compound, symmetry, system, method, remark, result
AlAsGaSb, Pmm2, "(0 1 0) facet, 6.3-Å-thick slab", HISS, -, calculated minimum vertical band gap 1.261 eV
Bi2Sb2Se3Te3, C2/m, "neutral Se self-interstitial (Se_i), 30-atom cell, μi = μi(pure element)", HSE06+D3(BJ), doubtful: it includes the strain energy of another functional's geometry, defect formation energy 0.75 eV
Ag3K2LiO8V2, P-4, -, PBEsol, -, E_f -1.69 eV per atom
hafnium germanate (HfGeO4), P4/nbm, "neutral O vacancy defect (VO), 48-atom cell, μi = μi(pure element)", r2SCAN, -, defect formation energy 4.51 eV
Ca2In3, Fdd2, "(1 0 0) facet, 10.8-Å-thick slab", MACE-MPA-0 (machine-learned potential), -, surface energy per unit area 0.62 J m⁻²
Ta2Se3, P21/m, "(110) surface, 11.9 Å film", LDA, -, "near-Fermi-level density of states (DOS, window half-width ≈ 0.2 eV) 0.296 states/eV per atom"
BaMg2O3, Immm, "(1 0 0) facet, 8.9-Å-thick slab", r2SCAN+D3(BJ), doubtful: it includes the strain energy of another functional's geometry, surface energy per unit area 1.61 J m⁻²
As2CaRhRu, I-4m2, "(1 0 0) facet, 4.1-Å-thick slab", MS-B86bl, doubtful, "near-Fermi-level density of states (DOS, window half-width ≈ 0.2 eV) 0.642 states/eV per atom"
NiBi2O6, P42/mnm, "(001) surface, 9.8 Å film", HSE06, -, "near-Fermi-level density of states (DOS, window half-width ≈ 0.2 eV) 0.112 states/eV per atom; maximum spin magnetic moment on a single atom 0.826 μ_B"
LaIr4B4, P42/n, "(001) surface, 4.0 Å film", PBEsol, -, surface energy per unit area 2.22 J m⁻²
BiGe2HfO8, I-4m2, "(1 0 0) facet, 10.2-Å-thick slab", HSEsol, -, "near-Fermi-level density of states (DOS, window half-width ≈ 0.2 eV) 0.160 states/eV per atom"
Bi4Sb2Se4Te5, Cm, "sheet, 2 layers", LDA, -, conduction-band effective mass 0.10 mₑ
Fe2HfNi3, Imm2, -, LDA, -, net spin moment 0.88 Bohr magnetons per atom
ScCuZrSe4, Imma, -, r2SCAN, -, calculated electronic gap between occupied and empty levels 0.000 eV
Mn6PdRh5, Cmmm, -, PBEsol+DMFT, -, maximum PM-phase persistent d-shell moment 3.807 μ_B; maximum equal-time d-shell moment 3.930 μ_B
BaRh2GeP, I4mm, "(100) surface, 4.0 Å film", HSE12s+SOC, doubtful: it includes the strain energy of another functional's geometry, surface energy per unit area 1.19 J m⁻²
PdS8Ti4, I-4m2, "neutral S vacancy defect (VS) (3-fold site), 26-atom cell, μi = μi(pure element)", PBEsol, -, defect formation energy 2.12 eV
AgCu5, Amm2, "(1 1 0) facet, 6.7-Å-thick slab", PBEsol, -, "near-Fermi-level density of states (DOS, window half-width ≈ 0.2 eV) 0.323 states/eV per atom"
Co2Cu6Pd3Pt5, P1, -, PET-OMat-S (machine-learned potential), -, E_f -0.05 eV per atom
Pt4Pd4Bi, I4/mmm, "neutral H interstitial, 27-atom cell", r2SCAN+SOC, -, "near-Fermi-level density of states (DOS, window half-width ≈ 0.4 eV) 0.841 states/eV per atom"
Zn2SeTe, Cm, "(010) surface, 4.1 Å film", SG4, doubtful: it includes the strain energy of another functional's geometry, surface energy per unit area 0.25 J m⁻²
OPoTh, P4/nmm, "substitutional I impurity at the Po site (IPo), 1-in-8 replacement", PBEsol, -, energy of substitution -0.41 eV
BaP2RhTi, I-4m2, "(1 0 0) facet, 5.9-Å-thick slab", r2SCAN, -, "near-Fermi-level density of states (DOS, window half-width ≈ 0.2 eV) 0.684 states/eV per atom"
Al3Co3Ta2, P-4m2, "substitutional Cu impurity at the Co site (CuCo) (next to 4 Al, 4 Co and 4 Ta), 1-in-12 replacement", HSE06, doubtful: the cell isn't fully relaxed, "near-Fermi-level density of states (DOS, window half-width ≈ 0.4 eV) 0.279 states/eV per atom; spin polarisation in the vicinity of the Fermi level -13.70 %; total spin moment ms of the cell 24.83 μ_B; maximum spin magnetic moment on a single atom 2.325 μ_B"
Ba2LuO6W, Fm-3m, "(1 1 0) facet, 5.9-Å-thick slab", PET-OMat-S (machine-learned potential), -, surface energy per unit area 1.08 J m⁻²
Al4Cu3Pt2, P2/m, -, LDA, -, "near-Fermi-level density of states (DOS, window half-width ≈ 0.4 eV) 0.355 states/eV per atom"
Ga3Ge2Y3Zn, P-62m, -, PET-OMAD-S (machine-learned potential), -, elastic constant C44 45.66 GPa; ν_VRH 0.310; aggregate compressional wave velocity VP 4.253 km s⁻¹; polycrystalline transverse sound velocity 2.232 km s⁻¹; ΘD (elastic) 275.9 K
GeSbTe3, R3m, "sheet, 2 layers", LDA, doubtful, "near-Fermi-level density of states (DOS, window half-width ≈ 0.2 eV) 0.508 states/eV per atom"
Fe2NiW, P4/mmm, -, PBEsol, -, volume 11.4 A^3/atom
BrPoSc, Pmmn, -, BEEF-vdW, -, shear modulus (VRH average) 8.59 GPa; VRH-averaged elastic modulus E 22.09 GPa; ν_VRH 0.285
InO4Ru, P2/c, "(0 0 1) facet, 10.4-Å-thick slab", r2SCAN, not the ground state, CBM depth below vacuum 5.44 eV
CuNa5O2Te, P4/mmm, "substitutional As impurity at the Te site (AsTe), 1-in-4 replacement", HSE06, -, calculated maximum gap around the Fermi energy 1.657 eV; calculated electronic gap between occupied and empty levels 0.000 eV; total spin moment ms of the cell 1 μ_B; maximum spin magnetic moment on a single atom 0.612 μ_B